Calculated properties

[r²SCAN] Mn2O3 (manganese(III) oxide) [C2/c]: crystal density = 5.14 g/cm3, cohesion energy = 5.04 eV atom⁻¹; vs measured: Mn2O3 (Ia-3): cohesive energy 2267.9 kJ/mol, or 4.701 eV per atom (enthalpy of atomisation at 298 K); Mn2O3 (phase not stated): density 4.8 g/cm³
[GGA-PBE] TiSe2 (titanium diselenide) [P-3m1]: crystal density = 4.68 g/cm3, energy above the lowest-energy combination of other phases = -37 meV per atom, cohesion energy = 4.63 eV atom⁻¹, density of states at the Fermi energy = 0.30 per eV per atom; vs measured: density 5.26 g/cm³ (hexagonal), cohesive energy 4.49 eV per atom (heats of formation)
[r²SCAN] AgLuF4 [P4/nbm]: crystal density = 7.15 g/cm3, energy above the lowest-energy combination of other phases = 32 meV per atom, cohesion energy = 5.08 eV atom⁻¹
[r2SCAN+rVV10] rhombohedral bismuth telluride [R-3m], spin-paired calculation: crystal density = 7.59 g/cm3, cohesion energy = 2.79 eV atom⁻¹; vs measured: Bi2Te3 (R-3m): cohesive energy 2.34 eV per atom (heats of formation); Bi2Te3 (rhombohedral, R-3m): density 7.85 g/cm³
[r²SCAN] GdMg5Rh4 [P4/m]: crystal density = 6.79 g/cm3, energy above the lowest-energy combination of other phases = 19 meV per atom, cohesion energy = 3.93 eV atom⁻¹, density of states at the Fermi energy = 0.33 per eV per atom
[GGA-PBEsol] CdSb2O6 [P63/mcm]: crystal density = 6.33 g/cm3
[r2SCAN+D3] OsC2O2I2 [C2/c]: crystal density = 5.05 g/cm3
[r2SCAN+U] FeBaO2 [Cmcm]: crystal density = 5.42 g/cm3
[r²SCAN] EuSrSe2 [I41/amd]: crystal density = 5.51 g/cm3, energy above the lowest-energy combination of other phases = 10 meV per atom, cohesion energy = 4.60 eV atom⁻¹, density of states at the Fermi energy = 0.11 per eV per atom
[r²SCAN] Ti4Cd2N3 [R-3m]: crystal density = 6.66 g/cm3, cohesion energy = 5.29 eV atom⁻¹, density of states at the Fermi energy = 0.437 per eV per atom
[r²SCAN] MnSr2IF5 [C2/m]: crystal density = 4.59 g/cm3, energy above the lowest-energy combination of other phases = 117 meV per atom, cohesion energy = 4.72 eV atom⁻¹
[r2SCAN+D4] Bi2O3 [Pnma]: crystal density = 9.26 g/cm3; vs measured: Bi2O3 (α (bismite), P21/c): density 9.37 g/cm³ (calculated from unit cell, X-ray density)
[r²SCAN] Co2RbAs2 [I4/mmm]: crystal density = 5.81 g/cm3, energy above the lowest-energy combination of other phases = -50 meV per atom, cohesion energy = 3.55 eV atom⁻¹, density of states at the Fermi energy = 0.36 per eV per atom
[r²SCAN] HgK2As2 [Pbcn]: crystal density = 3.87 g/cm3, energy above the lowest-energy combination of other phases = 103 meV per atom, cohesion energy = 1.99 eV atom⁻¹
[r²SCAN] ZnSmSb2 [P4/nmm]: crystal density = 7.55 g/cm3, energy above the lowest-energy combination of other phases = 112 meV per atom, density of states at the Fermi energy = 0.43 per eV per atom
[GGA-PBE] BiTlK2 [P63/mmc]: crystal density = 4.90 g/cm3, energy above the lowest-energy combination of other phases = 27 meV per atom, cohesion energy = 1.84 eV atom⁻¹, density of states at the Fermi energy = 0.44 per eV per atom